[r²SCAN + T-matrix and Boltzmann transport] cubic BAs (F-43m), B vacancy, -3 charge state, 1 × 10²⁰ defects per cm³, excluding phonon scattering by free carriers (remark: this method missed its lab check on dopants that give free carriers; a lower structure may have been missed; this charge state may not be the stable one): mean defect-induced phonon scattering rate at 1.5 THz = 0.72 ns⁻¹, mean defect-induced phonon scattering rate at 2 THz = 2.5 ns⁻¹, mean defect-induced phonon scattering rate at 3 THz = 19 ns⁻¹, mean defect-induced phonon scattering rate at 4 THz = 130 ns⁻¹, mean defect-induced phonon scattering rate at 6 THz = 89 ns⁻¹, mean defect-induced phonon scattering rate at 8 THz = 74 ns⁻¹
[HSE06 (partly with r²SCAN force constants) + T-matrix and Boltzmann transport] ZnInGaO4 (R3m), Si on In's site, ordered model, charge +1, no free-carrier scattering, 1e20 defects/cm³ (remark: the same calculation in r2SCAN missed its lab check on dopants that give free carriers; the defect's scattering is probably a little low; the real, disordered material conducts heat much less well): mean defect-induced phonon scattering rate at 0.5 THz = 0.014 ns⁻¹, mean defect-induced phonon scattering rate at 1 THz = 0.22 ns⁻¹, mean defect-induced phonon scattering rate at 1.5 THz = 1.2 ns⁻¹, mean defect-induced phonon scattering rate at 2 THz = 3.0 ns⁻¹, mean defect-induced phonon scattering rate at 3 THz = 51 ns⁻¹, mean defect-induced phonon scattering rate at 4 THz = 83 ns⁻¹
[HSE06 (partly with r²SCAN force constants) + T-matrix and Boltzmann transport] beta-SiC, point defect Fe_Si, electrically neutral, 1x10^20 defects/cc (remark: the same calculation in r2SCAN missed its lab check; from a small supercell, whose images affect the defect strongly): mean defect-induced phonon scattering rate at 2 THz = 0.10 ns⁻¹, mean defect-induced phonon scattering rate at 3 THz = 0.62 ns⁻¹, mean defect-induced phonon scattering rate at 4 THz = 2.6 ns⁻¹, mean defect-induced phonon scattering rate at 6 THz = 50 ns⁻¹, mean defect-induced phonon scattering rate at 8 THz = 130 ns⁻¹, mean defect-induced phonon scattering rate at 12 THz = 57 ns⁻¹
[r²SCAN + T-matrix and Boltzmann transport] AlSb (F-43m), N on Sb's site, neutral, 1e20 defects/cm³ (remark: this method missed its lab check): mean defect-induced phonon scattering rate at 0.5 THz = 0.063 ns⁻¹, mean defect-induced phonon scattering rate at 1 THz = 1.3 ns⁻¹, mean defect-induced phonon scattering rate at 1.5 THz = 12 ns⁻¹, mean defect-induced phonon scattering rate at 2 THz = 50 ns⁻¹, mean defect-induced phonon scattering rate at 3 THz = 140 ns⁻¹
[r²SCAN + T-matrix and Boltzmann transport] zinc blende BP (F-43m), point defect Ga_B, electrically neutral, 1x10^20 defects/cc (remark: this method missed its lab check): mean defect-induced phonon scattering rate at 1.5 THz = 0.16 ns⁻¹, mean defect-induced phonon scattering rate at 2 THz = 0.60 ns⁻¹, mean defect-induced phonon scattering rate at 3 THz = 5.3 ns⁻¹, mean defect-induced phonon scattering rate at 4 THz = 64 ns⁻¹, mean defect-induced phonon scattering rate at 6 THz = 110 ns⁻¹, mean defect-induced phonon scattering rate at 8 THz = 100 ns⁻¹
[r²SCAN + T-matrix and Boltzmann transport] cubic diamond (C), point defect N_i, neutral charge state, 1 unpaired electron, defect concentration 1 × 10²⁰ cm⁻³ (remark: this method missed its lab check; leaves out scattering by the defect's spin or reorientation): mean defect-induced phonon scattering rate at 4 THz = 0.23 ns⁻¹, mean defect-induced phonon scattering rate at 6 THz = 1.4 ns⁻¹, mean defect-induced phonon scattering rate at 8 THz = 6.1 ns⁻¹, mean defect-induced phonon scattering rate at 12 THz = 82 ns⁻¹, mean defect-induced phonon scattering rate at 16 THz = 140 ns⁻¹, mean defect-induced phonon scattering rate at 24 THz = 93 ns⁻¹
[HSE06 (partly with r²SCAN force constants) + T-matrix and Boltzmann transport] bixbyite In2O3, point defect Zn_In, 1 × 10²⁰ cm⁻³ defects in the -1 charge state on C2 indium sites, excluding phonon scattering by free carriers (remark: the same calculation in r2SCAN missed its lab check on dopants that give free carriers; the defect's scattering is probably a little low): mean defect-induced phonon scattering rate at 0.5 THz = 0.015 ns⁻¹, mean defect-induced phonon scattering rate at 1 THz = 0.23 ns⁻¹, mean defect-induced phonon scattering rate at 1.5 THz = 1.1 ns⁻¹, mean defect-induced phonon scattering rate at 2 THz = 3.2 ns⁻¹, mean defect-induced phonon scattering rate at 3 THz = 11 ns⁻¹, mean defect-induced phonon scattering rate at 4 THz = 23 ns⁻¹
[PBEsol (partly with r²SCAN force constants) + T-matrix and Boltzmann transport] diamond cubic Si (Fd-3m), interstitial Zn, charge +1, 1 unpaired electron, no free-carrier scattering, 1e20 defects/cm³ (remark: the same calculation in r2SCAN missed its lab check on dopants that give free carriers; leaves out scattering by the defect's spin or reorientation): mean defect-induced phonon scattering rate at 1 THz = 0.28 ns⁻¹, mean defect-induced phonon scattering rate at 1.5 THz = 2.6 ns⁻¹, mean defect-induced phonon scattering rate at 2 THz = 30 ns⁻¹, mean defect-induced phonon scattering rate at 3 THz = 89 ns⁻¹, mean defect-induced phonon scattering rate at 4 THz = 72 ns⁻¹, mean defect-induced phonon scattering rate at 6 THz = 110 ns⁻¹